First-principles data

When a surface Rh atom (bonded to 9 Rh, and to C of the adsorbate; 0.2 Å above the adsorbate-free surface's top heavy atom; one of 2 alike) beside the adsorbed product of the step ZnEt* → Zn* + Et* (earlier: ZnEt2 dissociates at its bond to Et) on bare Rh(111) surface (coverage 1.01 per nm²) is calculated with r2SCAN ΔSCF on r2SCAN+rVV10 geometries (remark: its lab check passed, but had no case like this; the product may have lower forms), the core-level Rh 3d5/2 binding energy (from the Fermi level, calibrated to one measured line) is 307.10 eV, the core-level Rh 3d5/2 binding-energy shift (relative to the substrate's own line) is -0.12 eV, the initial-state part of the Rh 3d5/2 shift (relative to the substrate's own line) is -0.38 eV and the final-state (screening) part of the Rh 3d5/2 shift (relative to the substrate's own line) is 0.26 eV.